At the r2SCAN ΔSCF level, Al on Hf's site in HfZrO4 (Pc) (polar orthorhombic phase, Hf and Zr in alternate (001) planes, charge -1, atom: O with 1 Hf at 2.01 Å and 2 Zr at 2.02 to 2.13 Å, 2.8 Å from the defect) (remark: such values missed their lab check) shows an O 1s core-level shift relative to the same site in the perfect crystal of -0.67 eV, an O 1s XPS chemical shift vs. the mean of all oxygen sites in the defect-free crystal of -0.45 eV, an O 1s BE shift due to initial-state effects, relative to the same lattice site in the pristine bulk of -0.69 eV and a core-hole screening component of the oxygen 1s XPS chemical shift vs. the same crystallographic site in the defect-free crystal of 0.02 eV.
According to rev-vdW-DF2 on r2SCAN+rVV10 geometries, the reaction P=O + H2O → P(OH)-OH of one molecule with one P=O bond in glassy phosphosilicate network of composition Si32P4O74 with 0.125 P atoms per Si (at a representative 1.45 Å P=O bond, attack at the P of the PO₄ unit with bonds of 1.45, 1.55, 1.55 and 1.59 Å, double-bond O linked to 1 P) (remark: the same calculation in r2SCAN+rVV10 missed its lab check on reaction energies; the glass is a bond-switching model) has a reaction energy ΔE referenced to the isolated molecule and the bare glass, negative if favorable of 0.37 eV.
According to r2SCAN+rVV10, polar orthorhombic (Pca21) Hf0.5Zr0.5O2 with Ge on 6.25% of the cation sites ((111) film at +1% biaxial strain, one quasi-random Hf15Zr15Ge2O64 cell, uniform polarization reversal with the polar and spacer layers swapping roles) (remark: this method missed its lab check; another path to the same state is lower; real films switch at far lower fields) has an ideal coercive field from the steepest point of the switching energy profile, forward of 9.4 MV/cm and an ideal coercive field from the steepest point of the switching energy profile, backward of 9.8 MV/cm.
According to RPBE-D3//r2SCAN+rVV10, InCl3 adsorbate on a clean bixbyite In2O3(111) slab (coverage 0.56 × 10¹⁴ cm⁻², molecular state) (remark: not checked against measurements; counts from the monomer, though the vapour can be largely dimers) has an adsorption energy (negative if bound) of -2.15 eV.